Task: estimate the PBEsol result for Ag at the Pt position in platinum ditelluride (P-3m1) (sublattice concentration 1/9).
Answer: substitution energy 1.25 eV

Q: What does PBEsol give for Cd at the In position in In3Mg2Ni3 (P6_3/mcm) (sublattice concentration 1/12)?
A: The substitution energy is 0.48 eV.

Q: What does PBEsol give for Sb at the Te position (next to 1 Ag and 3 Ga) in silver gallium telluride (R3m) (sublattice concentration 1/14)?
A: The substitution energy is 0.07 eV.

Task: estimate the LDA result for P at the S position (site 3 of 5) in S10Ti2Zr3 (P-1) (sublattice concentration 1/20) (remark: doubtful: it includes the strain energy of another functional's geometry).
Answer: substitution energy 2.45 eV

Task: estimate the r2SCAN result for Ti substituting for Mn in WMn2 (Fd-3m) (1 in 16).
Answer: substitution energy 0.11 eV

Task: estimate the HSE06 result for Te at the S position in S2Se5Y5 (C2/m) (sublattice concentration 1/6).
Answer: substitution energy 1.54 eV

Task: estimate the PBEsol result for Si at the In position in GeIn2Pd5 (Pbam) (sublattice concentration 1/8).
Answer: substitution energy -0.17 eV

Task: estimate the OFR2 result for Nb substituting for W in VWCr2 (P4/mmm) (1 in 8) (remark: doubtful: it includes the strain energy of another functional's geometry).
Answer: substitution energy 0.31 eV

Q: What does r2SCAN give for H substituting for O (site 1 of 3) in UO3 (P212121) (1 in 24) (remark: doubtful: it includes the strain energy of another functional's geometry)?
A: The substitution energy is 3.60 eV.

Q: What does r2SCAN give for vanadium at the Nb position in high-temperature tetragonal niobium oxyphosphate (sublattice concentration 1/4) (remark: doubtful)?
A: The substitution energy is 2.25 eV.

Task: estimate the r²SCAN+rVV10 result for Nb at the vanadium position (6-fold site) in B4Mo3V3 (C2) (sublattice concentration 1/9).
Answer: substitution energy 0.19 eV

Task: estimate the HSE06 result for Y at the Sc position in Cl6K3Sc (R-3) (sublattice concentration 1/4).
Answer: substitution energy -0.69 eV

Task: estimate the r2SCAN result for Bi at the S position (site 1 of 3) in wurtzite-stannite copper zinc germanium sulfide (sublattice concentration 1/16).
Answer: substitution energy 2.70 eV

Task: estimate the r2SCAN result for Sb at the P position (site 3 of 4) in AlB3P4 (R3m) (sublattice concentration 1/16).
Answer: substitution energy 2.55 eV

Task: estimate the r2SCAN result for vanadium at the Sn position in copper cobalt tin selenide (I-42m) (sublattice concentration 1/4).
Answer: substitution energy -0.59 eV

Task: estimate the LDA result for C at the N position in AlGaNSb (Cc) (sublattice concentration 1/8) (remark: doubtful: it includes the strain energy of another functional's geometry).
Answer: substitution energy 2.93 eV